First-principles data

Q: What does r2SCAN give for Na2VF4 [Cmmm]?
A: The density is 2.95 g/cm³, the energy above competing phases is 29 meV/atom and the cohesive energy is 4.46 eV/atom.

Q: What does r2SCAN give for MnThTe3 [Cmcm]?
A: The density is 7.41 g/cm³, the energy above competing phases is -19 meV/atom and the cohesive energy is 4.30 eV/atom.